Computed values

[DFT (r2SCAN)] Au on 3C-SiC(001): energy per unit interface area = 0.75 J m⁻²
[DFT (r2SCAN)] Pd2Ge/ZnO(0001) interface: energy per unit interface area = 1.41 J m⁻²
[DFT (r2SCAN)] Rh on InAlAs2(110): energy per unit interface area = 0.04 J m⁻²
[DFT (r2SCAN)] ZrAg/c-BN(001) interface: energy per unit interface area = 2.03 J m⁻²